Computed values

the gas-phase protolysis MoCp(CO)2(NO) + N2H4 → Mo(NH2NH)(CO)2(NO) + CpH; r2SCAN-D4//ωB97X-D3(BJ) (remark: the same calculation in ωB97M-V missed its lab check on transition metals' reaction enthalpies); reaction enthalpy at 298 K: 118.2 kJ/mol
the gas-phase reaction AlH(CH3)Cl → Al(CH2)Cl + H2; r2SCAN-D4//PBE0-D3(BJ) (remark: not checked against measurements); reaction enthalpy at 298 K: 295.4 kJ/mol
the gas-phase reaction HfI4 + H2O → HfI3(OH) + HI; PBE0-D3(BJ) (remark: not checked against measurements); reaction enthalpy at 298 K: 4.0 kJ/mol; reaction entropy at 298 K and 1 bar: 25 J/(mol K)
gas-phase reaction SiMe3(OEt) + HF → SiMe3F + EtOH; PBE0-D3(BJ) (remark: not checked against measurements); reaction enthalpy at 298 K: -43.4 kJ/mol; reaction entropy at 298 K and 1 bar: 18 J/(mol K)